DFT results

formula	space group	system	method	remark	result
Ta<sub>2</sub>Au<sub>6</sub>Al	C2/m	compare: mixture	PBEsol against the same mixture relaxed again	-	E(compound) − E(competing-phase mixture) in PBEsol 3 meV atom⁻¹
Ti2ZnSb3	Fmm2	-	DFT-r2SCAN	the magnetic order is undecided	magnetic moment 0.00 μB/atom